V2Ti3C5, slab model of the (010) surface, with a thickness of about 8 Å | HSE06 | computed energy band gap: 0.00 eV
tetragonal LaMg4Ba3 (space group P4/mmm), (110) facet, t_film = 14.6 Å | HSEsol | computed energy band gap: 0.00 eV
orthorhombic NiTiSi (space group Pnma) | LDA | computed energy band gap: 0.00 eV
trigonal VNb2TaC2 (space group P3m1) | r2SCAN+SOC | computed energy band gap: 0.00 eV
cubic In2Ti6N (space group Fm-3m) | PBEsol | computed energy band gap: 0.00 eV
Ca8Ga2Si (space group C2/m), (100) surface, 8.5 Å film | HSE06 | computed energy band gap: 0.00 eV
monoclinic Al3Ru5Ti2 (space group P2/m) | HSE06 | computed energy band gap: 0.00 eV
orthorhombic PdNb8 (space group Fmmm), (001) facet, t_film = 6.9 Å | HSE06 | computed energy band gap: 0.00 eV
tetragonal Al4PtIr3 (space group P4/mmm), (110) facet, t_film = 6.2 Å | HISS | computed energy band gap: 0.00 eV
tetragonal In4CuAg (space group P4/mmm) | HSE12+SOC | computed energy band gap: 0.00 eV
orthorhombic C2N2H5Cl (space group Cmc21), 2D sheet, 2 monolayers | GW (G0W0 from r2SCAN) (remark: doubtful: the result may have an error that comes from the set-up or the analysis) | computed energy band gap: 8.91 eV
tetragonal Ni3Pt4Fe (space group I4/mmm), (100) facet, t_film = 5.7 Å | PBEsol | computed energy band gap: 0.00 eV
orthorhombic InAu5Cu3 (space group Imm2) | r2SCAN | computed energy band gap: 0.00 eV
monoclinic TiK2Br4I2 (space group C2/m), (001) facet, t_film = 12.5 Å | HSE12 | computed energy band gap: 2.81 eV
tetragonal HgTl2SiSe4 (space group I-42m) | HSE06 | computed energy band gap: 1.46 eV
cubic RuWNbTa (space group F-43m), (110) facet, t_film = 4.5 Å | HSE06 | computed energy band gap: 0.00 eV
Na2Cu2ZrS4 (space group C2/m), (001) surface, 19.5 Å film | HSE06 | computed energy band gap: 0.96 eV
tetragonal Pd2Cr3 (space group I4/mmm) | HSE06 | computed energy band gap: 0.00 eV
Ti2CuAl4 (space group R3m), (11-20) surface, 7.0 Å film | HSE06 | computed energy band gap: 0.00 eV
hexagonal CuMgAs (space group P63mc), (10-10) facet, t_film = 10.6 Å | BEEF-vdW | computed energy band gap: 0.00 eV
hexagonal Au4LaBa (space group P6/mmm), (11-20) facet, t_film = 9.5 Å | HISS | computed energy band gap: 0.00 eV
trigonal Ru6MoW (space group P-3m1), (10-11) facet, t_film = 8.3 Å | PBEsol | computed energy band gap: 0.00 eV
tetragonal InRh2Hf2 (space group P4/mbm) | HSEsol | computed energy band gap: 0.00 eV
Co2NiAl5 (space group I4mm), (100) surface, 4.0 Å film | v2-sregTM | computed energy band gap: 0.00 eV